DFT results

1. MgGa2Se2STe in P1: HSE (remark: doubtful: it includes the strain energy of another functional's geometry) ΔE_mix vs. P1 MgGa2Se3Te and P1 MgGa2S3Te 2.906 meV per atom